Computed values

## Lu7InO12 [Pm], on the lattice of Sc7InO12
DFT (r2SCAN) results
mean distance to the nearest neighbour: 2.144 Å
mean distance from the Lu site to its first shell of neighbours: 2.229 Å

## ZnMnO3 [R-3]
optPBE-vdW results
net magnetic moment: 0.60 μB/atom

## Ti3W [Amm2]
OFR2 results
density of states within about 0.2 eV of the Fermi level: 1.490 states/eV per atom
mean Fermi velocity: 2.458 10⁵ m/s

## W5Nb4 [C2/m]
DFT (r2SCAN) results
mean distance from the Nb site to its 8 nearest neighbours: 2.804 Å

## ordered In0.5Al0.5Si [P4/mmm]
hybrid DFT (HSE06) results
remark: doubtful: it relaxed to a cell whose proportions differ from the given one's by over 8%; without LO-TO splitting
highest zone-center phonon frequency: 273 cm-1

## ordered ScTa0.5Nb0.5O4 [P-1]
hybrid DFT (HSE06) results
density: 5.758 g/cm³
mean distance to the nearest neighbour: 1.982 Å
lattice constant a: 4.771 Å
lattice constant b: 5.671 Å
lattice constant c: 5.695 Å
mean distance from Ta to its 6 nearest neighbours: 1.985 Å

## NaLaHfO4 [P4/nmm]
DFT-PBEsol results
remark: without LO-TO splitting
highest zone-center phonon frequency: 769 cm-1

## MgZrRuAu [P4mm]
hybrid DFT (HSE06) results
density of states within about 0.2 eV of the Fermi level: 0.347 states/eV per atom
mean Fermi velocity: 6.420 10⁵ m/s

## SnSi2 [P3m1], +1.2% biaxial strain in the (0001) plane
N12 results
volume: 24.4 Å³/atom

## TiLi2 [P6/mmm], on the lattice of TiAg2
DFT (LDA) results
calculated band gap: 0.00 eV

## CsK2Bi [Immm]
DFT (r2SCAN) results
volume: 42.4 Å³/atom

## PNO [P32]
RS-DDH results
calculated smallest direct gap: 8.675 eV

## Mg2AgAlSe4 [I-42m], +0.8% biaxial strain in the (001) plane
DFT-PBEsol results
remark: without LO-TO splitting
highest zone-center phonon frequency: 346 cm-1

## ordered In0.25Al0.75As [P-43m], +1.6% uniaxial strain along [001]
DFT (r2SCAN) results
density: 4.240 g/cm³
mean distance to the nearest neighbour: 2.491 Å
shortest distance from Al to its first shell of neighbours: 2.474 Å
longest distance from Al to its first shell of neighbours: 2.474 Å
mean transverse strain: -0.516 %

## PdGaO2 [R-3m]
HSE12 results
density of states within about 0.2 eV of the Fermi level: 0.071 states/eV per atom

## BaPdGa3 [I4mm]
LAK results
density of states within about 0.2 eV of the Fermi level: 0.437 states/eV per atom

## Ga4Al2Sb3P3 [P3m1]
PET-OMAD-S (machine-learned potential) results
elastic constant C44: 26.56 GPa
Poisson's ratio (Hill average): 0.287
Vickers hardness (empirical estimate): 4.502 GPa
longitudinal speed of sound in a polycrystal: 4.710 km/s
transverse speed of sound in a polycrystal: 2.572 km/s
elastic Debye temperature: 294.9 K

## TiO2 [Pa-3], on the lattice of GeO2
hybrid DFT (HSE06) results
calculated band gap: 3.04 eV
measured: unstrained TiO2 (phase not stated): band gap 3.2 eV

## CdPbBi2 [I-42d]
DFT-PBEsol results
volume: 38.9 Å³/atom

## BaTiP2S8 [P-3], +4.5% biaxial strain in the (0001) plane
DFT (r2SCAN) results
lattice constant a: 6.233 Å
lattice constant c: 8.416 Å
density: 2.953 g/cm³
mean distance to the nearest neighbour: 2.202 Å
shortest distance from Ba to its first shell of neighbours: 3.456 Å
longest distance from Ba to its first shell of neighbours: 3.606 Å

## Al4NPAs2 [P-4m2]
PET-OMAD-S (machine-learned potential) results
shear modulus (Hill average): 44.43 GPa
Young's modulus (Hill average): 114.2 GPa
elastic constant C11: 157.5 GPa
elastic constant C12: 50.59 GPa
elastic constant C13: 68.37 GPa
elastic constant C33: 112.1 GPa

## Mn4RhAu3 [I4/mmm]
DFT (r2SCAN) results
remark: not the ground state; doubtful: it relaxed to a cell whose proportions differ from the given one's by over 8%
lowest optical phonon at the zone centre (negative if imaginary): 30.72 cm⁻¹

## Ni3C [R-3c], +2% biaxial strain in the (10-10) plane
DFT-PBEsol results
density of states within about 0.2 eV of the Fermi level: 0.657 states/eV per atom
energy relative to the unstrained cell: 6.265 meV/atom
mean in-plane stress, positive in tension: 5.350 GPa

## LaSc3InN5 [Imm2]
optB88-vdW results
calculated smallest direct gap: 0.189 eV